Computed values

ωB97M-V/SMD//B3LYP-D4 gives the fourth transition state in the aqueous cleavage of the Si-N bond of Si(NH2)2F-NHSiH3 (a cluster model of silicon nitride) by F⁻ (2 further explicit waters, etchant at 1 mol/L, associative path; at this point: H transfer) a Si-N WBO (bond to leaving group) of 0.47, a net atomic charge of the silicon centre from intrinsic atomic orbitals of 1.81 e and a charge of the departing N atom in the intrinsic atomic orbital basis of -1.03 e.
ωB97M-V/SMD//B3LYP-D4 gives the first transition state in the aqueous cleavage of the Si-N bond of Si(OPO(OH)2)(OH)2-NHSiH3 (a cluster model of nitride in phosphoric acid) by F⁻ (3 further explicit waters, etchant at 1 mol/L, associative path; at this point: Si-F forms and H transfer) a Si-N WBO (bond to leaving group) of 0.79, a net atomic charge of the silicon centre from intrinsic atomic orbitals of 1.87 e, a charge of the departing N atom in the intrinsic atomic orbital basis of -1.19 e and a Wiberg bond index of the forming Si–F bond of 0.20.
ωB97M-V/SMD//B3LYP-D4 predicts that the second intermediate in the aqueous cleavage of the Si-N bond of Si(NH2)(OH)2-N(SiH3)2 (a cluster model of silicon nitride) by HF (3 further explicit waters, etchant at 1 mol/L, associative path; at this point: adduct) has a Si-N WBO (bond to leaving group) of 0.45, a net atomic charge of the silicon centre from intrinsic atomic orbitals of 1.88 e, a charge of the departing N atom in the intrinsic atomic orbital basis of -1.13 e and a Si–F Wiberg index for the newly created bond of 0.57.
ωB97M-V/SMD//B3LYP-D4 predicts that the first intermediate in the aqueous cleavage of the Si-N bond of Si(OH)3-NH2 (a cluster model of silicon nitride) by water (4 further explicit waters, in pure water, associative path; at this point: adduct) has a Si-N WBO (bond to leaving group) of 0.44, a net atomic charge of the silicon centre from intrinsic atomic orbitals of 1.86 e and a charge of the departing N atom in the intrinsic atomic orbital basis of -0.77 e.
ωB97M-V/SMD//B3LYP-D4 gives the first transition state in the aqueous cleavage of the Si-N bond of SiF3-N(SiH3)2 (a cluster model of silicon nitride) by HF with HCl (3 further explicit waters, etchant at 1 mol/L, its parts already together, associative path; at this point: Si-F forms) a Si-N WBO (bond to leaving group) of 0.81, a net atomic charge of the silicon centre from intrinsic atomic orbitals of 2.02 e, a charge of the departing N atom in the intrinsic atomic orbital basis of -1.35 e and a Wiberg bond index of the forming Si–F bond of 0.14.
ωB97M-V/SMD//B3LYP-D4 predicts that Si(OH)F<sub>2</sub>-NHSiH<sub>3</sub> in an aqueous medium (prior to attack on the bond marked by the dash) has a Si-N WBO (bond to leaving group) of 0.83, a net atomic charge of the silicon centre from intrinsic atomic orbitals of 2.03 e, a charge of the departing N atom in the intrinsic atomic orbital basis of -1.22 e, a highest occupied MO energy of -10.361 eV and an energy of the lowest unoccupied molecular orbital (which may be diffuse) of 0.695 eV.
ωB97M-V/SMD//B3LYP-D4 gives the 2nd TS for Si-N cleavage with OH⁻(aq) as the etching species and the Si(NH<sub>2</sub>)<sub>3</sub>-NHBH<sub>2</sub> cluster standing in for SiBN (3 further explicit waters, etchant at 1 mol/L, associative path; at this point: Si-N breaks and H transfer) a Si-N WBO (bond to leaving group) of 0.18, a net atomic charge of the silicon centre from intrinsic atomic orbitals of 1.75 e and a charge of the departing N atom in the intrinsic atomic orbital basis of -0.94 e.
ωB97M-V/SMD//B3LYP-D4 gives the first transition state in the aqueous cleavage of the Si-N bond of Si(NH2)2(OH)-N(SiH3)2 (a cluster model of silicon nitride) by acid hydrolysis with H3O⁺ (3 further explicit waters, etchant at 1 mol/L, associative path; at this point: Si-O forms) a Si-N WBO (bond to leaving group) of 0.77, a net atomic charge of the silicon centre from intrinsic atomic orbitals of 1.79 e, a charge of the departing N atom in the intrinsic atomic orbital basis of -1.33 e and a Wiberg bond index of the forming Si–O bond of 0.13.